First-principles data

When the gas-phase dissociation NH2I⁺ → NHI⁺ + H is calculated with ωB97M-V//ωB97X-D3(BJ) (remark: not checked against measurements; a ground state's spin is unsure), the dissociation energy at 0 K is 4.73 eV.

When the dissociation of SiCl₂(AsH₃)⁺ into SiCl₂⁺ and AsH₃ in the gas phase is calculated with ωB97M-V//ωB97X-D3(BJ) (remark: not checked against measurements), the dissociation energy at 0 K is 1.77 eV.

We ran ωB97M-V//ωB97X-D3(BJ) on the gas-phase dissociation Mo(NCMe)⁺ (rearranged) → Mo + MeCN⁺ (NCMe: acetonitrile) (remark: not checked against measurements) and found that its dissociation energy at 0 K is 7.04 eV.

We ran ωB97M-V//ωB97X-D3(BJ) on the gas-phase dissociation CH3CF3⁺ → CF3 + CH3⁺ (parent molecule: 1,1,1-trifluoroethane) (remark: not checked against measurements) and found that its dissociation energy at 0 K is 1.92 eV.

When the gas-phase dissociation WCl5(OiPr)⁺ → WCl4(OiPr)⁺ + Cl is calculated with ωB97M-V//ωB97X-D3(BJ) (remark: not checked against measurements; the ion is at best metastable), the dissociation energy at 0 K is 0.58 eV.

We ran ωB97M-V//ωB97X-D3(BJ) on the gas-phase dissociation InMe2(SH)⁺ → InMe2 + SH⁺ (remark: not checked against measurements) and found that its dissociation energy at 0 K is 5.21 eV.

When the gas-phase dissociation Ru(EtCp)Me(CO)⁻ → Ru(EtCp)Me⁻ + CO is calculated with ωB97M-V//ωB97X-D3(BJ) (remark: not checked against measurements; far from the other functionals; a ground state's spin is unsure), the dissociation energy at 0 K is 2.67 eV.

When the gas-phase dissociation CrO2Cl(NH2)⁻ → CrOCl(NH2)⁻ + O is calculated with ωB97M-V//ωB97X-D3(BJ) (remark: not checked against measurements; unsure, as CCSD(T) disagrees; the double hybrid and the other functionals disagree), the dissociation energy at 0 K is 4.86 eV.